First-principles data

We ran r2SCAN on tetragonal Bi<sub>5</sub>InEu<sub>2</sub> (space group I4/mmm, tetragonal) (remark: not the ground state) and found that its v<sub>t</sub> (polycrystal) is 1.118 km s⁻¹ and its elastic-constant Debye temperature T<sub>D</sub> is 120.1 K.
When tetragonal Ni<sub>2</sub>PdPtFe<sub>6</sub> (space group P4mm, tetragonal) is calculated with PBEsol, the v<sub>t</sub> (polycrystal) is 2.840 km s⁻¹ and the elastic-constant Debye temperature T<sub>D</sub> is 413.6 K.
When NaLi2AgI4 (space group Ama2) is calculated with PET-MAD-S 1.6+D3(BJ) (machine-learned potential), the v<sub>t</sub> (polycrystal) is 0.818 km s⁻¹ and the elastic-constant Debye temperature T<sub>D</sub> is 84.88 K.
When Mg3CdZnSeTe4 (space group Cm) is calculated with r2SCAN, the v<sub>t</sub> (polycrystal) is 1.885 km s⁻¹ and the elastic-constant Debye temperature T<sub>D</sub> is 199.3 K.
When tetragonal In<sub>2</sub>PdNi<sub>5</sub> (space group I4/mmm, tetragonal) is calculated with PBEsol, the v<sub>t</sub> (polycrystal) is 2.635 km s⁻¹ and the elastic-constant Debye temperature T<sub>D</sub> is 373.1 K.
We ran GFN1-xTB (tight binding) on tetragonal B<sub>4</sub>P<sub>3</sub>As (space group I-42m, tetragonal) and found that its v<sub>t</sub> (polycrystal) is 6.094 km s⁻¹ and its elastic-constant Debye temperature T<sub>D</sub> is 866.4 K.
When CoNiV2Sb4 (space group P-31m) is calculated with PET-OMat-S (machine-learned potential), the v<sub>t</sub> (polycrystal) is 2.572 km s⁻¹ and the elastic-constant Debye temperature T<sub>D</sub> is 324.1 K.
When monoclinic ZnAg<sub>2</sub>SiS<sub>2</sub>Te<sub>2</sub> (space group Pm, monoclinic) is calculated with PET-MAD-S 1.6 (machine-learned potential), the v<sub>t</sub> (polycrystal) is 1.840 km s⁻¹ and the elastic-constant Debye temperature T<sub>D</sub> is 210.5 K.
When cubic CoZrLiSi (space group P-43m, cubic) is calculated with MACE-MPA-0 (machine-learned potential), the v<sub>t</sub> (polycrystal) is 3.199 km s⁻¹ and the elastic-constant Debye temperature T<sub>D</sub> is 448.1 K.
When trigonal MnCaF<sub>6</sub> (space group P312, trigonal) is calculated with r2SCAN, the v<sub>t</sub> (polycrystal) is 2.505 km s⁻¹ and the elastic-constant Debye temperature T<sub>D</sub> is 350.1 K.
When monoclinic Cd<sub>2</sub>CaCs<sub>2</sub>S<sub>4</sub> (space group C2/m, monoclinic) is calculated with r2SCAN, the v<sub>t</sub> (polycrystal) is 1.974 km s⁻¹ and the elastic-constant Debye temperature T<sub>D</sub> is 212.1 K.
We ran PBEsol on tetragonal CuIrMnTi (space group P4<sub>2</sub>/mmc, tetragonal) and found that its v<sub>t</sub> (polycrystal) is 2.794 km s⁻¹ and its elastic-constant Debye temperature T<sub>D</sub> is 394.3 K.
We ran PBEsol on tetragonal ordered Hf<sub>0.5</sub>Zr<sub>0.5</sub>TiVRu (space group P-4m2, tetragonal) (same cell size and shape as HfZrTi<sub>2</sub>Mn<sub>2</sub>Ru<sub>2</sub>) and found that its v<sub>t</sub> (polycrystal) is 2.769 km s⁻¹ and its elastic-constant Debye temperature T<sub>D</sub> is 376.8 K.
When Co3Pt4Cu (space group P4/mmm) is calculated with HSE06, the v<sub>t</sub> (polycrystal) is 2.032 km s⁻¹ and the elastic-constant Debye temperature T<sub>D</sub> is 281.7 K.
We ran PBEsol on orthorhombic SnAuSc (space group Pnma, orthorhombic) and found that its v<sub>t</sub> (polycrystal) is 1.724 km s⁻¹ and its elastic-constant Debye temperature T<sub>D</sub> is 211.5 K.
We ran PBEsol on monoclinic Ni<sub>7</sub>Fe<sub>3</sub> (space group C2/m, monoclinic) and found that its v<sub>t</sub> (polycrystal) is 3.411 km s⁻¹ and its elastic-constant Debye temperature T<sub>D</sub> is 515.1 K.
When orthorhombic AgTa<sub>2</sub> (space group Fmmm, orthorhombic) is calculated with r2SCAN, the v<sub>t</sub> (polycrystal) is 1.974 km s⁻¹ and the elastic-constant Debye temperature T<sub>D</sub> is 253.4 K.
When Sr4BiBr5 (space group C2/m) is calculated with r2SCAN, the v<sub>t</sub> (polycrystal) is 1.500 km s⁻¹ and the elastic-constant Debye temperature T<sub>D</sub> is 145.9 K.
When Cd2HgZnSeTe3 (space group Pmm2) is calculated with r2SCAN, the v<sub>t</sub> (polycrystal) is 1.629 km s⁻¹ and the elastic-constant Debye temperature T<sub>D</sub> is 171.7 K.
When orthorhombic AuNaSe (space group Cmme, orthorhombic) is calculated with PBEsol, the v<sub>t</sub> (polycrystal) is 1.078 km s⁻¹ and the elastic-constant Debye temperature T<sub>D</sub> is 122.3 K.
We ran r2SCAN on monoclinic ordered Cs<sub>2</sub>Mg<sub>0.5</sub>Cd<sub>0.5</sub>Si (space group C2/m, monoclinic) and found that its v<sub>t</sub> (polycrystal) is 1.229 km s⁻¹ and its elastic-constant Debye temperature T<sub>D</sub> is 118.3 K.
When NiPtF6 (space group R-3) is calculated with PBEsol, the v<sub>t</sub> (polycrystal) is 2.203 km s⁻¹ and the elastic-constant Debye temperature T<sub>D</sub> is 317.9 K.
We ran PBEsol on tetragonal UAsSe (space group I4/mmm, tetragonal) and found that its v<sub>t</sub> (polycrystal) is 2.269 km s⁻¹ and its elastic-constant Debye temperature T<sub>D</sub> is 273.1 K.
When monoclinic Al<sub>3</sub>Co<sub>3</sub>Nb<sub>2</sub>TaLi<sub>3</sub> (space group Cc, monoclinic) is calculated with SevenNet-0 (machine-learned potential), the v<sub>t</sub> (polycrystal) is 2.042 km s⁻¹ and the elastic-constant Debye temperature T<sub>D</sub> is 288.3 K.
When orthorhombic Ga<sub>2</sub>PbSe<sub>2</sub>Te<sub>2</sub> (space group Cccm, orthorhombic) is calculated with PBEsol (remark: doubtful), the v<sub>t</sub> (polycrystal) is 1.433 km s⁻¹ and the elastic-constant Debye temperature T<sub>D</sub> is 156.6 K.
When monoclinic ordered Ba<sub>0.5</sub>Sr<sub>0.5</sub>O<sub>2</sub> (space group C2/m, monoclinic) is calculated with PBEsol, the v<sub>t</sub> (polycrystal) is 2.375 km s⁻¹ and the elastic-constant Debye temperature T<sub>D</sub> is 316.8 K.
We ran PBEsol on orthorhombic URb<sub>2</sub>O<sub>4</sub> (space group Cmmm, orthorhombic) and found that its v<sub>t</sub> (polycrystal) is 2.128 km s⁻¹ and its elastic-constant Debye temperature T<sub>D</sub> is 246.5 K.
When InFeRh4Al2 (space group P4/mmm) is calculated with r2SCAN (remark: not the ground state), the v<sub>t</sub> (polycrystal) is 2.937 km s⁻¹ and the elastic-constant Debye temperature T<sub>D</sub> is 405.3 K.
When tetragonal Pt<sub>2</sub>PdFe<sub>2</sub>Mn (space group P4mm, tetragonal) (same cell size and shape as MnFe<sub>2</sub>PdNi<sub>2</sub>) is calculated with r2SCAN, the v<sub>t</sub> (polycrystal) is 2.958 km s⁻¹ and the elastic-constant Debye temperature T<sub>D</sub> is 426.4 K.
When tetragonal Al<sub>5</sub>NiTaTi (space group P4/mmm, tetragonal) is calculated with PBEsol, the v<sub>t</sub> (polycrystal) is 3.622 km s⁻¹ and the elastic-constant Debye temperature T<sub>D</sub> is 485.8 K.
In experiments on CdSe (P63mc), the transverse speed of sound is 1.54 km/s (single crystal, 300 K, piezoelectrically active shear mode) and the Debye temperature is 180 K. When wurtzite CdSe (space group P63mc) is calculated with rev-vdW-DF2, the v<sub>t</sub> (polycrystal) is 1.560 km s⁻¹ and the elastic-constant Debye temperature T<sub>D</sub> is 170.2 K.
We ran r2SCAN on tetragonal ordered Ga<sub>0.6</sub>Al<sub>0.4</sub>P<sub>0.4</sub>Sb<sub>0.6</sub> (space group I-4m2, tetragonal) and found that its v<sub>t</sub> (polycrystal) is 2.968 km s⁻¹ and its elastic-constant Debye temperature T<sub>D</sub> is 333.9 K.